Computed values

Formula & Symmetry & Case & Functional & Remark & Result \\
\hline
W atom occupying an Ti site in amorphous Ti42Si8N50 & - & mean value over the sites sampled & PBEsol on r2SCAN geometries & not checked against measurements; a learned potential made the glass & substitutional defect formation energy (bulk W and bulk Ti reservoirs) 2.54 eV \\
amorphous Ga2O3 & - & Ga atom (bonded to 4 O and 1 H; to 5 O without the defect; 1.82 Å from the defect) at an O vacancy holding two H (charge +2; as one H on metal and a hydroxyl; the missing O was bonded to 3 Ga; nearest metals Ga at 1.8 Å, Ga at 1.9 Å, Ga at 2.4 Å, Ga at 3.1 Å and Ga at 3.5 Å) & r²SCAN & such values missed their lab check; a learned potential made the glass & ⁷¹Ga quadrupolar coupling constant C_Q 32.5 MHz; electric field gradient asymmetry parameter 0.86 \\
non-crystalline In–Ga–Zn oxide with [In]:[Ga]:[Zn] = 3:2:1 & - & O atom (bonded to 3 Ga; 2.90 Å from the defect) at an O vacancy (charge +2; the missing O was bonded to 2 In and 1 Ga; nearest metals In at 2.0 Å, In at 2.4 Å, Ga at 2.6 Å, Ga at 3.0 Å and Ga at 3.4 Å) & LAK on r2SCAN geometries & such values missed their lab check; a learned potential made the glass & oxygen-17 quadrupolar coupling C_Q 4.13 MHz \\
an O vacancy holding two H in amorphous InGaZnO4 of low density (5.24 g/cm³) & - & - & DD-PBE0 & a learned potential made the glass; not checked against measurements & site-to-site standard deviation of the H incorporation energy into the vacancy from H2 gas, per H, q = 0 (empty) and q = 0 (filled), E_F at the CBM 0.22 eV; site-to-site standard deviation of the H incorporation energy into the vacancy from H2 gas, per H, q = +2 (empty) and q = 0 (filled), E_F at the CBM 0.28 eV \\
surface reaction H2(ads) + F(ads) → HF(ads) + H(ads) on Mo(110) bearing 10.7 preadsorbed F per nm² & - & surface cell area 1.12 nm² & r2SCAN+rVV10//rev-vdW-DF2 & the same calculation in rev-vdW-DF2 missed its lab check on clean surfaces' barriers; the layer has a lower arrangement that the search missed; the clean surface's value is doubtful & transition-state destabilization relative to the clean surface, both energies referenced to the gas (positive = less stable) 0.62 eV \\
NiAl(110) (clean surface) & - & surface Ni atom (bonded to 8 Al and 6 Ni; 2.1 Å below the surface's top heavy atom; one of 8 alike) & r2SCAN ΔSCF on r2SCAN+rVV10 geometries & its lab check passed, but had no case like this & binding energy of the Ni 2p3/2 photoemission line (zero at the Fermi level, calibrated using one measured line) 852.83 eV; nickel 2p3/2 core-electron binding energy shift (ΔCEBE) from the same level in the substrate -0.05 eV; ΔBE_initial(Ni 2p3/2) vs. substrate peak 0.03 eV; final-state component of the Ni 2p3/2 CLS (referenced to the substrate line) -0.08 eV \\
elementary step Si2* → 2Si* on the Rh(211) surface & - & - & rev-vdW-DF2 & the barrier may be too low, as DFT didn't follow the whole path & Si–Si distance at the transition state (breaking bond) 3.78 Å; ν‡ (magnitude of the imaginary frequency, fixed slab) 97 cm⁻¹; net adsorbate charge at the transition state from Bader analysis 1.31 e; E_ZPE(TS) − E_ZPE(IS) -0.01 eV \\
transition state of nitrogen in-diffusion at the Al–Sc-terminated Al3Sc(111) surface & - & θ_N = 1.1 atoms/nm², between the lowest energy minima in the depth ranges 0–2.15 Å and 2.15–4.3 Å & rev-vdW-DF2 & - & Δz of N from the topmost clean-surface atoms (positive outward) -3.59 Å; closest nitrogen–aluminum contact distance 1.83 Å; closest nitrogen–scandium contact distance 2.09 Å; Bader charge on N -2.17 e \\
OH-terminated amorphous SiO2 (4.1 OH nm⁻²) & - & reaction [C5H9O2]* + Mo(CO)6 → [C5H9O2]Mo(CO)5* + CO at a full inhibitor layer of pivalic acid (bound by tBuCOOH + OH* → C5H9O2* + H2O; 2.8 per nm²), less one molecule per cell,, 1.45 nm² supercell & r2SCAN+rVV10 & not checked against measurements; one patch of a glass that a learned potential made; the separated products may be too high; the slab has a lower form & ΔE_r for non-interacting reactants going to non-interacting products 0.42 eV \\
polar Pca2₁ Hf0.5Zr0.5O2 containing Ca on 3.12% of cation sites together with compensating O-site vacancies on 1.56% of O sites & - & film orientation (111), biaxial strain +1%, one Zr16Hf15CaO63 SQS, switching path: uniform, via tetragonal & r2SCAN+rVV10 & not checked against measurements & polarization reversal barrier 39.1 meV per formula unit; energy of the switched state relative to the initial state, with the dopant sites unchanged 13.6 meV per formula unit; P_sp (half the switching charge along c) 46.6 μC/cm2; out-of-plane spontaneous polarisation 26.8 μC/cm2 \\
[MoO2(C2H4NO2)(OH)(H2O)](aq) & - & distorted octahedral, singlet, ligand bound by 1 O on N and 1 carbonyl O, protonated at amide N; ligand, in any protonation state: acetohydroxamate & B3LYP-D4/C-PCM with no outer waters & - & highest normal-mode frequency (harmonic) 3829 cm⁻¹ \\
bare copper(111) & - & reaction Hhfac → hfac* + H* (by O-H scission; Hhfac = hexafluoroacetylacetone (enol)), 0.88 nm² supercell & RPBE//r2SCAN+rVV10 & r2SCAN+rVV10 missed its lab check on barriers & activation barrier relative to the adsorbed state -0.19 eV; E_TS relative to the separated reactants 1.67 eV \\
Ca3Zr2O7 (Ruddlesden-Popper) & - & (001) film at 0% biaxial strain, space group Cmc21, the ideal Ruddlesden-Popper cell's axes a ≤ b, single domain at 0 K and fixed strain & LDA & not checked against measurements & avg. static dielectric constant κ 25.3; static dielectric constant perpendicular to the film 23.5; static relative permittivity along the a axis 26.2; static dielectric tensor component ε_bb 26.2; c-axis static dielectric constant 23.5 \\
aqueous equilibrium [Ag(NH3)3]⁺ + NH3 ⇌ [Ag(NH3)4]⁺ & - & - & ωB97M-V/C-PCM//B3LYP-D4 with no outer waters & the same calculation in ωB97M-V/SMD missed its lab check & log10 of the association constant at 25 °C -0.8 \\
a-In-Ga-O (cation ratio In:Ga = 2:1) & - & O atom (neighbours In at 2.06 Å (which has 3 O), In at 2.08 Å (5 O), In at 2.11 Å (5 O); 4.18 Å from the defect) at an O vacancy holding one H (charge 0; as H on metal; the missing O was bonded to 2 In and 1 Ga; nearest metals Ga at 1.9 Å, In at 2.2 Å, In at 2.3 Å, In at 3.4 Å and In at 3.5 Å) & r²SCAN & a learned potential made the glass; this form is never the stable one in HSE06 & s-projected atomic spin population (PAW sphere) 0.007 electrons; l = 1 projected spin population in the atom's PAW augmentation sphere 0.082 electrons \\
the gas-phase reaction AlH2(NHtBu) → AlH2 + NHtBu & - & - & a collision-limit estimate on CCSD(T)//PBE0-D3(BJ) & not checked against measurements & log10 of an upper bound on the high-pressure rate constant in s⁻¹ at 200 °C -28.3; log10 of an upper bound on the high-pressure rate constant in s⁻¹ at 300 °C -20.0; log10 of an upper bound on the high-pressure rate constant in s⁻¹ at 400 °C -14.2 \\
tetragonal HfO2 & - & N_O defect & HSE06 & - & closest nitrogen–oxygen distance, charge state +5 1.23 Å; magnitude of the N displacement from its lattice site for defect charge +5 1.29 Å; closest nitrogen–oxygen distance, charge state +4 1.33 Å; magnitude of the N displacement from its lattice site for defect charge +4 0.31 Å; closest nitrogen–oxygen distance, charge state +3 1.39 Å; magnitude of the N displacement from its lattice site for defect charge +3 1.50 Å \\
gaseous SnF2 & - & name: tin difluoride & PBE0-D3(BJ)//ωB97X-D3(BJ) & not checked against measurements & vertical IP 11.17 eV; adiabatic ionisation potential (AIP) 10.95 eV; vertical electron affinity 0.99 eV; adiabatic electron affinity (AEA) 1.13 eV; vertical detachment energy of the anion 1.24 eV \\
a-In-Ga-O (cation ratio In:Ga = 1:1) & - & random O atom, non-defective & r2SCAN with half a core hole & such values missed their lab check; a learned potential made the glass & site-averaged O K-edge XANES onset energy (32 sites, 0.25 Mb cross-section criterion, 1 eV broadening, energy scale aligned with the measured ZnO peak) 531.98 eV; minimum O K-edge absorption onset over 32 sites (cross-section threshold 0.25 Mb, 1 eV broadening, calibrated to the measured ZnO peak) 530.78 eV; highest site-resolved O K-edge NEXAFS onset (32 sites, threshold of 0.25 Mb, spectra broadened by 1 eV and calibrated to the experimental peak of ZnO) 532.90 eV; standard deviation (1σ) of the O K-edge absorption onset over 32 sites 0.53 eV; O K-edge XANES onset at 0.25 Mb (mean of the 7 sites with 2 In and 1 Ga nearest neighbours, broadened by 1 eV, energy scale aligned to the measured ZnO peak) 531.68 eV; O K-edge XANES onset at 0.25 Mb (mean of the 6 sites with 2 In and 2 Ga nearest neighbours, broadened by 1 eV, energy scale aligned to the measured ZnO peak) 532.27 eV \\
4H-SiC & P63mc & In_Si defect, 4H polytype, charge 0, spin 1/2, on the hexagonal site of Si, about C1 symmetry, nucleus: C with 3 Si at 1.84 to 1.86 Å and 1 In at 2.13 Å, 3.47 Å from the atom with the most spin & DD-PBE0 on HSE06 geometries & - & A_iso(¹³C) 12.2 MHz; dipolar part of the ¹³C hyperfine interaction, (A∥ − A_iso)/2 16.8 MHz; spin density integrated over the atom's Voronoi cell 0.165 electrons \\
surface reaction Ti(C6H6)(NH2)_ads → Ti(C6H6)_ads + NH2_ads at the N/Ti-terminated (100) surface of TiN & - & - & harmonic transition-state theory on RPBE//rev-vdW-DF2 & - & log10 of the forward rate coefficient in s⁻¹ at 200 °C -1.6; log10 of the forward rate coefficient in s⁻¹ at 300 °C 0.9; log10 of the forward rate coefficient in s⁻¹ at 400 °C 2.7; log10 of the backward rate constant in site⁻¹ s⁻¹ at 300 °C and unit coverages 9.1 \\
Ag & Fm-3m & decohesion between adjacent (100) planes, cut across the 2.05 Å interlayer gap & r²SCAN & - & traction at a rigid opening displacement of 0.15 Å 6.63 GPa; traction at a rigid opening displacement of 0.3 Å 10.4 GPa; traction at a rigid opening displacement of 0.45 Å 12.1 GPa; traction at a rigid opening displacement of 0.6 Å 12.5 GPa; traction at a rigid opening displacement of 0.8 Å 11.9 GPa; traction at a rigid opening displacement of 1.05 Å 10.2 GPa \\
gas-phase formation of WO(NH2NH)F3 and HF from WOF4 and N2H4 by protonolysis & - & - & r2SCAN-D4//ωB97X-D3(BJ) & the same calculation in ωB97M-V missed its lab check on activation energies; the saddle lies below the separated products & enthalpy barrier at 298 K with respect to the free reactants on the singlet potential energy surface -7.6 kJ mol⁻¹ \\
free-standing (0001) film of 4 cation layers cut from hexagonal (P-3m1) La2O3 & - & indexed with a = 3.9 Å, b = 3.9 Å, c = 6.1 Å, (2×2) slab, each surface with 5 adsorbed H2O per 53 Å² & PBEsol on r2SCAN+rVV10 geometries & the same calculation in r2SCAN+rVV10 missed its lab check; the film left that phase as it relaxed, and what it became depends on the search; the phase may yet survive in DFT & average adsorption energy E_ads per H2O molecule, referenced to the clean slab (negative if favourable) -1.192 eV \\